Computed values

MACE-MPA-0+D3(BJ) (machine-learned potential) predicts that Cd4Hg4SSeTe6 in Pmm2 has a S-wave velocity of the polycrystalline material of 1.352 km s⁻¹ and a Debye temperature from elastic wave velocities of 141.2 K.